Calculated properties

trigonal Na4Mg4GaAl3H24 (#163) | HSE06 | theoretical band gap with spin-orbit coupling: 4.08 eV
monoclinic Sr24MnNbW6N32 (#8) | r2SCANh | theoretical band gap with spin-orbit coupling: 1.70 eV | density: 5.14 g/cm³ | energy above competing phases: 75 meV/atom